First-principles data

formula; symmetry; case; method; result
BeSe₂Zn; Cm, no. 8; uniaxial strain ∥ [010]: -0.8%; HSE06; "distance from beryllium to the furthest atom in its first coordination sphere 2.272 angstrom; mean ε_trans 0.192 %"
BeCuGaSe₃; Cc, no. 9; biaxially strained by +0.5% in the (001) plane; HSE06; "distance from beryllium to the furthest atom in its first coordination sphere 2.292 angstrom; strain component in the direction normal to (001) -0.378 %"